Simulation summary

At the PET-MAD-S 1.6 (machine-learned potential) level, HgTlInSnBr$_{4}$ (Cm) shows an incompressibility of 16 GPa.

At the rVV10 level, SnPt$_{3}$S$_{4}$Se$_{2}$Te$_{2}$ (Cm) shows an incompressibility of 47 GPa.

At the MACE-MPA-0 (machine-learned potential) level, VMoTaO$_{6}$ (P4$_{2}$nm) (remark: not the ground state) shows an incompressibility of 212 GPa.

At the HISS level, Pb$_{6}$SSe$_{5}$ (C2/m) shows an incompressibility of 55 GPa.